DFT results

| crystal | symmetry | case | theory | remark | defect–dislocation interaction energy at EF = Eg/2 above the VBM, attraction counted as positive, charge -1 at the core and 0 in bulk [eV] |
|---|---|---|---|---|---|
| cubic Si | No. 227 | Au dopant on the Si lattice site at the Shockley partial with 30° between its line and Burgers vector, Burgers vector 1/6⟨112⟩, line along ⟨110⟩, glide plane (111), core structure: glide set, with its core atoms paired along the line, one defect per 15.4 Å of line | r2SCAN meta-GGA | this method missed its lab check; may be wrong, to judge by measurements | 1.40 |